Calculated properties

TaMo3Se7Te in P3m1, neutral Te-on-Mo antisite (site 2 of 3), 36-atom cell, from the pure elements by r²SCAN+SOC (remark: doubtful: it includes the strain energy of another functional's geometry) => formation energy 5.04 eV
LaSrPSe in R3m, neutral phosphorus monovacancy, pure-element reservoirs, 28-atom supercell by vdW-DF-cx (remark: doubtful: it includes the strain energy of another functional's geometry) => formation energy 3.64 eV
Zn$_3$Sc$_2$Si in Fmmm, neutral zinc monovacancy (site 2 of 2), pure-element reservoirs, 36-atom supercell by HSE06 (remark: doubtful: it includes the strain energy of another functional's geometry) => formation energy 1.26 eV
TaRhO$_4$ in P2/c, neutral copper interstitial, pure-element reservoirs, 48-atom supercell by MACE-MPA-0 (machine-learned potential) => formation energy 2.53 eV
ordered SrAu$_2$Ga$_{0.5}$Al$_{1.5}$ in P$\bar{4}$m2, neutral strontium monovacancy, pure-element reservoirs, 30-atom supercell by rMS-RPBEl (remark: doubtful: it includes the strain energy of another functional's geometry) => formation energy 3.26 eV
BiScO$_3$ in P$\bar{1}$, neutral oxygen monovacancy (next to 1 Bi and 1 Sc), pure-element reservoirs, 30-atom supercell by MACE-MPA-0 (machine-learned potential) => formation energy 3.60 eV
Ni$_3$PdLa$_2$As$_4$ in P$\bar{4}$m2, neutral palladium antisite on the nickel site (4-fold site), pure-element reservoirs, 30-atom supercell by SevenNet-l3i5 (machine-learned potential) => formation energy -0.51 eV
Ag6TaNbS8 in P-4m2, neutral Nb-on-Ag antisite (site 2 of 3), 32-atom cell, from the pure elements by PET-MAD-S 1.6 (machine-learned potential) => formation energy -0.23 eV